Computed values

DFT-r2SCAN gives an O atom (bonded to 2 In and 2 Zn; 3.82 Å from the defect) at interstitial H (charge +1; as a hydroxyl; nearest metals Zn at 2.4 Å, Zn at 2.5 Å, Zn at 2.5 Å, In at 2.8 Å and Zn at 2.9 Å) in amorphous ternary oxide containing indium and zinc in a mole ratio of 2 to 1 (remark: not checked against measurements; a learned potential made the glass; without the cell's charged background, about 0.2 eV higher per unit of positive charge; with the core hole its sign may differ) an initial-state O 1s binding-energy shift (relative to its element's mean in the defect-free film) of 0.54 eV and an initial-state O 1s binding-energy shift (relative to the same atom without the defect) of 0.13 eV.
r2SCAN+rVV10 predicts that Hf(NMe2)4* on bare Re(0001) (0.95 intact molecules per nm²) has a deformation energy of the surface of 0.42 eV, a deformation energy of the adsorbate of 1.22 eV, an interaction energy of the deformed adsorbate and surface of -5.54 eV and a nonlocal dispersion term of the adsorption energy of -1.56 eV.
DFT-HSE06 predicts that the (C_Si + Mg_Si) complex in beta-Si3N4 (charge -1, spin 1/2, about C1 symmetry, nucleus: Si with 4 N at 1.68 to 1.75 Å, 3.25 Å from the atom with the most spin) (remark: the isotropic part lacks core polarization) has an isotropic ²⁹Si hyperfine coupling a of 12.5 MHz and an axial ²⁹Si hyperfine coupling b (A∥ = a + 2b) of -0.65 MHz.
r2SCAN+rVV10 predicts that the reaction O-H* + Y(MeCp)3 → O-Y(MeCp)2* + MeCpH (first ligand exchange) on hydroxylated α-Al2O3(0001), with 15.3 bridging OH per nm² (1.37 nm² cell) (remark: not checked against measurements) has a reaction energy (from the separated reactants to the separated products) of -0.01 eV, a reaction energy (from the separated reactants to the separated products, at the best site found) of -0.60 eV, a reaction energy (from the separated reactants to the adsorbed products, before desorption) of -0.53 eV and a desorption energy of the gaseous product of 0.51 eV.
r2SCAN with HSE06 band edges gives Ar_i in cubic BN (growth conditions chosen to minimise the dopant's formation energy, Ar chemical potential 0 eV referenced to the element) (remark: a lower state may be missing; not checked against measurements) a formation energy with Fermi level at valence band top (charge +1) of 21.92 eV and a formation energy with Fermi level in mid gap of 24.82 eV.
HSE06 ΔSCF on r2SCAN geometries gives an O atom (neighbours Zn at 1.89 Å (which has 3 O), Zn at 1.91 Å (3 O), Zn at 1.95 Å (4 O), Zn at 2.13 Å (4 O); 2.73 Å from the defect) at an O vacancy (charge +2; the missing O was bonded to 1 Ga and 2 Zn; nearest metals Ga at 2.3 Å, Zn at 2.4 Å, Zn at 2.9 Å, Ga at 2.9 Å and Ga at 3.1 Å) in amorphous ternary oxide containing gallium and zinc in a mole ratio of 1 to 1 (remark: not checked against measurements; a learned potential made the glass; without the cell's charged background, about 0.2 eV higher per unit of positive charge) a core-level O 1s binding-energy shift (relative to its element's mean in the defect-free film) of 0.09 eV.
r2SCAN ΔSCF on r2SCAN+rVV10 geometries predicts that an O atom (bonded to Mo) of intact adsorbed MoO2Cl2 on hydroxyl-covered anatase TiO2(001) with a terminal OH density of 4.7 × 10¹⁴ cm⁻² (θ = 0.78 nm⁻²) (remark: not checked against measurements; the real surface's full reconstruction is left out) has a core-level O 1s binding-energy shift (relative to O bonded to Mo in gaseous MoO2Cl2) of -1.26 eV, an initial-state part of the O 1s shift (relative to O bonded to Mo in gaseous MoO2Cl2) of 0.31 eV and a final-state (screening) part of the O 1s shift (relative to O bonded to Mo in gaseous MoO2Cl2) of -1.57 eV.
transition-state theory on r2SCAN+rVV10 gives the reaction O-In(acac)2* + H2O → O-In(OH)(acac)* + Hacac (co-reactant's ligand exchange; following O-H* + In(acac)3 → O-In(acac)2* + Hacac; the grafted In is bonded to one O and one OH of the surface) on (101) face of α-cristobalite (SiO2) bearing 4.9 single silanols (≡Si–OH) per square nanometre (in-plane supercell area of 1.63 nm²) (remark: this method missed its lab check on barriers; a higher saddle may lie on the way; a lower path may exist; the products lie above the transition state) a log10 of the rate constant of crossing the barrier in s⁻¹ (from the adsorbed state, 400 °C) of 5.8.
r2SCAN+rVV10 predicts that the (100) surface of body-centred tetragonal (P42/mnm) GaN (Δμ_H2O = -1.5 eV (vs. the gas-phase H2O molecule, 0 K), most stable termination identified) (remark: this method missed its lab check) has a surface energy of 0.95 J/m².
DD-PBE0 on HSE06 geometries predicts that the (Ti_Hf + H_i) complex in HfZrO4 in No. 7 (polar orthorhombic phase, Hf and Zr in alternate (001) planes, charge -3, spin 1, about C1 symmetry, nucleus: O with 2 Zr at 2.05 to 2.33 Å, 1 H at 2.15 Å, 1 Hf at 2.17 Å and 1 Ti at 2.26 Å, 2.26 Å from the atom with the most spin) has an isotropic ¹⁷O hyperfine coupling a of 1.78 MHz, an axial ¹⁷O hyperfine coupling b (A∥ = a + 2b) of -0.46 MHz, a quadrupole coupling eQVzz/h of ¹⁷O of 0.66 MHz and a net spin on the atom (in its Voronoi cell) of 0.027 electrons.
RPBE//rev-vdW-DF2 gives SiH3N(CH3)2* → N(CH3)2* + SiH3* on Si/Mo3Si(110) (Si-terminated substrate, 8.9 added Si/nm²) (in-plane cell area 1.35 nm²) (remark: the reactant is unbound in this method, so this means little) an activation barrier from the adsorbed reactant of 0.14 eV.
DFT-PBEsol predicts that F at the bcc W Σ5 (210)[001] symmetric tilt GB (1 solute atom per 0.90 nm²) (remark: the same calculation in r2SCAN missed its lab check) has a segregation energy from a substitutional site in bulk W (negative if bound) (most stable site) of -3.16 eV.
r2SCAN molecular dynamics gives one impact of a neutral 25 eV Br atom on clean (100) surface of silicon with buckled dimers in a p(2×2) arrangement (0 K slab, normal-incidence trajectory whose line lies 1.79 Å from one Si at the top and 0.84 Å from another Si 1.4 Å under the top) (remark: one trajectory, not a mean) a greatest depth of the Br (below the host's highest atom, negative above it) of 3.40 Å, a closest approach of the projectile to any Si atom of 1.86 Å and a greatest recoil energy of any of the slab's Si atoms of 5.59 eV.
r2SCAN+rVV10//rev-vdW-DF2 gives the Langmuir–Hinshelwood step cyclo[CCH2CH2CHCCHCH2CH](a) + O(a) → cyclo[CCHCH2CHCCHCH2CH](a) + OH(a) over Pt(111) (remark: the same calculation in rev-vdW-DF2 missed its lab check) an activation barrier from the separately adsorbed reactants of 1.56 eV.
RPBE//r2SCAN+rVV10 gives the reaction O-H* + Sn(NMe2)4 → O-Sn(NMe2)3* + HNMe2 (first ligand exchange) on Ge(100)-(2×1) with 0.5 ML OH and 0.5 ML H, one of each per dimer, every OH on the same side of the dimer row (A = 1.28 nm² per surface cell) (remark: not checked against measurements) an adsorption energy before reaction (negative if bound) of 0.55 eV, a reaction energy (from the separated reactants to the separated products) of -0.23 eV, a reaction energy (from the separated reactants to the separated products, at the best site found) of -0.40 eV, a reaction energy (from the separated reactants to the adsorbed products, before desorption) of 0.49 eV and a desorption energy of the gaseous product of -0.73 eV.
r2SCAN+rVV10 predicts that hexagonal La2O3(0001), originally bare, after O-to-F substitution of 5.8 O per nm² at 2 F per replaced O (surface area of 1.20 nm² per cell) (remark: a rebuilt layer, which a real surface needn't reach; the slab may be too thin) has a shift of the vacuum level from the unmodified surface (against the potential deep in the slab) of -0.32 eV.
DFT-PBEsol gives the band of the rock of CH3 bonded to three Mo (the higher in wavenumber of 2 such; one mode per cell) at the reacting site after the step InMe3 → InMe2* + Me* on bare Mo(110) (1.1 nm² cell) (remark: such values missed their lab check in r2SCAN+rVV10; the product may have lower forms) a harmonic wavenumber of 573 cm-1.
r2SCAN+rVV10//rev-vdW-DF2 predicts that the reaction NH3* + Br* → NH2* + HBr* on Si/Ti-terminated C54-TiSi2(131) (axes a < b < c) (remark: the same calculation in rev-vdW-DF2 missed its lab check) has an activation barrier from the separately adsorbed reactants of 2.26 eV.
LAK on r2SCAN geometries gives a Zn atom (bonded to 5 O at 1.98 to 2.35 Å) in non-crystalline In–Ga–Zn oxide with [In]:[Ga]:[Zn] = 1:3:6 (no defects, quench #5) (remark: such values missed their lab check; a learned potential made the glass) a quadrupole coupling C_Q of ⁶⁷Zn of 33.1 MHz.
PBEsol ΔSCF on r2SCAN+rVV10 geometries predicts that a C atom (in C7H11NZr; bonded to H, 2 C and Zr; one of 5 alike) of the adsorbed product of the step O-H* + O-Zr(C5H5)(NMe2)2* → (O)2Zr(C5H5)(NMe2)* + HNMe2 (earlier: ZrCp(NMe2)3 binds at O-H and loses NMe2 as HNMe2) on hydroxylated monoclinic ZrO2(-111) surface (4.5 bridging OH/nm²) (θ = 0.75 nm⁻²) (remark: its lab check passed, but had no case like this; the product may have lower forms) has a core-level C 1s binding energy (from the vacuum level of the adsorbate-free surface, calibrated to one measured line) of 289.09 eV.
rev-vdW-DF2//r2SCAN+rVV10 gives the reaction OH(surface) + 1/2 Cl2(g) → Cl(surface) + 1/2 O2(g) + 1/2 H2(g) on rearranged form of hydroxylated tetragonal SrTiO3(001), SrO-ended, with OH that bridge two Sr and lattice OH, after replacing 6.6 OH per nm² by Cl (1.21 nm² cell) (remark: not checked against measurements; a rebuilt layer, which a real surface needn't reach) a mean reaction energy (from zero up to this coverage) of 0.91 eV.
optB88-vdW//rev-vdW-DF2 gives the reaction Rh(Me-amd)(CO)2* → Rh(Me-amd)(CO)* + CO* on Rh(111) precovered with 15.9 Zn per nm² (1.57 nm² cell, Me-amd: N,N'-dimethylacetamidinate) (remark: the same calculation in rev-vdW-DF2 missed its lab check on clean surfaces' barriers; the barrier may be too high, as the path starts above the reactants' lowest state) an activation barrier from the adsorbed reactant of 0.90 eV, an energy of the transition state relative to the gas-phase reactant of -0.55 eV and an energy of the transition state less that on the clean surface, both relative to the gas of 2.75 eV.
RPBE on r2SCAN geometries gives diffusion of interstitial Fe in WSi2 in No. 139 (remark: not checked against measurements; a lower path may be missing) a migration barrier (along [001]) of 2.95 eV and a migration barrier (in all three dimensions) of 3.18 eV.
r2SCAN with semicore states predicts that an O atom (bonded to 2 In, 1 Ga and 1 Zn at 1.85 to 2.15 Å) in non-crystalline In–Ga–Zn oxide with [In]:[Ga]:[Zn] = 1:4:1 (no defects, quench #3) (remark: such values missed their lab check; a learned potential made the glass) has a quadrupole coupling C_Q of ¹⁷O of -1.70 MHz.
DFT-HSE06 gives Ni_S point defect in suspended monolayer 1T-SnS2 (remark: the defect holds the carrier little better than the perfect sheet does; the same atoms are lower as another defect; a charge is only barely stable; such values missed their lab check) a transition level above valence band (+2/+1) of 0.17 eV, a transition level below conduction band (+2/+1) of 2.35 eV and a transition level relative to the vacuum level (+2/+1) of -7.27 eV.
r2SCAN with semicore states gives a Zn atom (bonded to 4 O at 1.91 to 2.08 Å) (the higher in coupling of 2 such) in amorphous ternary oxide containing gallium and zinc in a mole ratio of 1 to 5 (no defects, quench #4) (remark: such values missed their lab check; a learned potential made the glass) a quadrupole coupling C_Q of ⁶⁷Zn of 30.6 MHz.
r2SCAN+rVV10 predicts that a bilayer of GaSe-type GaInS2 (S-Ga-In-S from the bottom) on HfSe2 in AbC BccB stacking (sites lettered from the bottom, anions in capitals, strained to a common lattice) (remark: not checked against measurements) has a valence band maximum relative to the vacuum above (at Γ) of -6.244 eV, a share of the valence band maximum on layer 1 from the bottom of 100 %, a share of the valence band maximum on layer 2 from the bottom of 0.00 %, a conduction band minimum relative to the vacuum above (at M) of -5.387 eV, a share of the conduction band minimum on layer 1 from the bottom of 99 % and a share of the conduction band minimum on layer 2 from the bottom of 1 %.
r2SCAN on PBEsol geometries gives 1/2⟨110⟩ edge dislocation with an Ag interstitial in Ag in No. 225 (b = 1/2⟨110⟩, line direction ⟨112⟩, slip plane (111), defect spacing of 9.9 Å along the line) (remark: this method missed its lab check; may not be converged with the cell's size) a binding energy to the dislocation (positive if they attract) of 1.69 eV.
r2SCAN+rVV10 gives a short-circuited W(110)/Hf0.5Zr0.5O2(001)/W(110) capacitor with a polar Pca2_1 film (film 8 cation planes thick, ordered alloying, bcc W at the film's in-plane lattice constant, sharp monodomain, cubic fluorite reference for P, P oriented bottom to top, one H interstitial between cation planes 1 and 2 (bottom-up count), one per 79 Å², neutral supercell, planes counted from the interface at the tail of the polarization) (remark: not checked against measurements) a defect-induced band shift relative to the Fermi level in cation plane 7 of -0.05 eV and a defect-induced band shift relative to the Fermi level in cation plane 8 of 0.00 eV.
DLPNO-CCSD(T)/CBS//B3LYP-D4 plus ωB97M-V/SMD solvation predicts that the aqueous-phase reaction between H2O and SiF(OH)2(GeH3) forming SiF(OH)3 and GeH4 (in pure water, 1 M undissociated molecules, continuum solvation only) (remark: checked against only a few measurements) has a Gibbs energy of reaction at 25 °C of -108.3 kJ/mol.
DFT-r2SCAN predicts that an In atom (neighbours O at 2.05, 2.15 and 2.18 Å; nearest metal Zn at 2.98 Å; 2.11 Å from the defect) with the most spin in its sphere at an O vacancy holding one H (charge 0; as H on metal; the missing O was bonded to 2 In and 1 Zn; nearest metals In at 2.1 Å, Zn at 2.5 Å, In at 2.5 Å, Zn at 2.6 Å and Zn at 3.7 Å) in amorphous InGaZnO4 of low density (4.75 g/cm³) (remark: not checked against measurements; a learned potential made the glass; this method's Ga and In couplings were 30 to 70% too small in two measured radicals; the isotropic part lacks core polarization; this form is never the stable one in HSE06) has an isotropic ¹¹⁵In hyperfine coupling of 7469 MHz, a principal ¹¹⁵In hyperfine value (smallest in size) of 7371 MHz, a principal ¹¹⁵In hyperfine value (middle in size) of 7373 MHz and a principal ¹¹⁵In hyperfine value (largest in size) of 7664 MHz.
PBEsol on r2SCAN geometries predicts that a vanadium dopant on a Nb site in NbB2 in No. 191 (remark: not checked against measurements) has a solution energy (against bulk V and bulk Nb) of 0.26 eV.